## Sr2Pd3PtZn4 (P-4m2)
r²SCAN results
reflectance (450 nm): 51 %
reflectance (550 nm): 66 %
reflectance (633 nm): 70 %
reflectance (650 nm): 69 %

## LaSeCl (Pnma)
r2SCAN+rVV10 results
distance to the next valence band: 0.13 eV

## KAg2(SeO3)2 (P-1)
r²SCAN results
net magnetic moment: 0.00 μB/atom

## BaMgSiO4 (P6_3)
HSE06 results
calculated least direct gap: 5.90 eV
calculated band gap with spin-orbit coupling: 5.90 eV